1. amorphous InGaZnO4 of low density (5.53 g/cm³), In atom (bonded to 6 O; 3.59 Å from the defect) at interstitial H (charge -1; as H on metal; nearest metals Zn at 1.8 Å, In at 1.9 Å, Ga at 2.6 Å, Zn at 2.7 Å and Ga at 3.4 Å): r2SCAN (remark: such values missed their lab check, which had only other elements; a learned potential made the glass; usually not the lowest form at this charge) quadrupole coupling C_Q of ¹¹⁵In -198 MHz, field-gradient asymmetry η 0.43